Calculated properties

r2SCAN + spin-orbit coupling run on tetragonal RhNiCo2 (I4/mmm, #139) finished: anisotropy constant K = -0.89 MJ/m³, magneto-crystalline anisotropy energy E_MCA = -0.087 meV per magnetic atom